Simulation summary

When KBiHf2O6 [R3] is calculated with PET-MAD-S 1.6 (machine-learned potential), the bulk elastic modulus is 114 GPa.
We ran PBEsol on Pt3Ni3Zn2 [Pmmm] and found that its bulk elastic modulus is 217 GPa.
When MnFe3 [Pmma] is calculated with MEAM (force field), the bulk elastic modulus is 157 GPa.
When VIr2Co [Pmmn] is calculated with PET-OMat-S (machine-learned potential), the bulk elastic modulus is 268 GPa.
When W2Ru5Co [Amm2] is calculated with PET-OMat-S (machine-learned potential), the bulk elastic modulus is 285 GPa.
When CoRh [P4/nmm] is calculated with LDA, the bulk elastic modulus is 279 GPa.
We ran PET-MAD-S 1.6 (machine-learned potential) on Ge3Pb5 [Fmm2] and found that its bulk elastic modulus is 42 GPa.
We ran PBEsol on CuCrTe2 [R-3m] and found that its bulk elastic modulus is 52 GPa.
When ScCoAlGa [Cmc21] is calculated with PET-OMat-S (machine-learned potential), the bulk elastic modulus is 105 GPa.
We ran PBEsol on MgZnLa2Sn2 [Immm] and found that its bulk elastic modulus is 58 GPa.
When MgHfNbC [P2/m] is calculated with PBEsol, the bulk elastic modulus is 111 GPa.
We ran PET-MAD-S 1.6 (machine-learned potential) on Mg5PbSSe5 [R3] and found that its bulk elastic modulus is 43 GPa.
When InGaS2Se [Cm] is calculated with r2SCAN, the bulk elastic modulus is 30 GPa.
We ran r2SCAN+D3(BJ) on tetragonal bismuth oxyiodide [P4/nmm] and found that its bulk elastic modulus is 35 GPa.
When Ti6Ga2S [Fm-3m] is calculated with MACE-MPA-0 (machine-learned potential), the bulk elastic modulus is 115 GPa.
We ran MACE-MPA-0 (machine-learned potential) on PtPdNi3 [Imm2] and found that its bulk elastic modulus is 200 GPa.
We ran SevenNet-0+D3(BJ) (machine-learned potential) on Pb2AlTaO6 [Fm-3m] and found that its bulk elastic modulus is 186 GPa.
When Cu2CdSnS3Se [Cc] is calculated with PET-OMAD-S (machine-learned potential), the bulk elastic modulus is 62 GPa.
When Sc3Sn [Pm-3m] is calculated with PBEsol, the bulk elastic modulus is 70 GPa.
When CrMnAl [I4mm] is calculated with r2SCAN, the bulk elastic modulus is 217 GPa.
When TaW5Mo [Fmm2] is calculated with PBEsol, the bulk elastic modulus is 299 GPa.
When Nb2W3Mo4 [P-3m1] is calculated with MACE-MPA-0 (machine-learned potential), the bulk elastic modulus is 324 GPa.
When BaPbRhGe2 [I4mm] is calculated with SevenNet-l3i5 (machine-learned potential), the bulk elastic modulus is 65 GPa.
We ran PET-MAD-S 1.6 (machine-learned potential) on NaSnBi [P63mc] and found that its bulk elastic modulus is 23 GPa.